Nb6PdW [I4/mmm]
functional: PBEsol
electronic density of states near the Fermi level (within about 0.2 eV): 0.762 states/eV per atom
isotropic shear modulus μ (Hill approximation): 67.29 GPa
polycrystalline Young's modulus (Hill): 182.1 GPa
C11: 308.5 GPa
C12: 163.1 GPa
C13: 153.1 GPa

Ti2SiGe [P2/m]
functional: OFR2
electronic density of states near the Fermi level (within about 0.2 eV): 0.554 states/eV per atom
average Fermi velocity: 3.427 10⁵ m/s